Calculations on Ge3Si13 [P1, #1] with r²SCAN yield an electron mass (at 11° from [111]) of 0.26 m_e, an electron mass (at 21° from [1−10]) of 0.28 m_e and an electron mass (at 13° from [11−1]) of 0.30 m_e.
With r²SCAN, we obtain for K5PaO5 (potassium protactinium oxide) [C2/m, #12] an electron mass (along b) of 0.70 m_e, an electron mass (at 8° from c) of 0.88 m_e and an electron mass (at 8° from the normal to the bc plane) of 1.1 m_e.
Calculations on In2S3 (indium sulfide) [I41md, #109] with r2SCAN+rVV10 yield an electron mass (in the ab plane) of 0.31 m_e and an electron mass (along c) of 0.32 m_e.
Calculations on Mg14FeAlO16 [Pmmm] with r2SCAN+U yield an electron mass (along a) of 0.37 m_e, an electron mass (along b) of 0.38 m_e and an electron mass (along c) of 0.38 m_e.